1. NaLiSe2 [P-3m1]: HSEsol (remark: doubtful: it includes the strain energy of another functional's geometry) total-energy difference E − E(ordered P63/mmc) -10.28 meV atom⁻¹